{"formula": "rhombohedral Au3 Bi2 Cs1 K1 Na1", "sg": "R3m, rhombohedral", "xc": "LDA (VWN)", "remark": "doubtful: it includes the strain energy of another functional's geometry", "energy of mixing from CsNa2Au3Bi2 and CsK2Au3Bi2 in the R-3m structure [meV/atom]": 8.143}